First-principles data

Al3Sc (Pm-3m), free-standing 0.71 nm thick (111) film, 3 atomic layers, with 3.5 N atoms/nm² adsorbed in an ordered layer on the top face, 300 K, current along [1-21] by r2SCAN (remark: not checked against measurements) -> ballistic electrical conductance per unit width with a rigid -0.2 eV shift of the Fermi level 4.01 G₀/nm, ballistic electrical conductance per unit width with a rigid -0.1 eV shift of the Fermi level 4.00 G₀/nm, ballistic electrical conductance per unit width with a rigid +0.1 eV shift of the Fermi level 3.47 G₀/nm, ballistic electrical conductance per unit width with a rigid +0.2 eV shift of the Fermi level 3.56 G₀/nm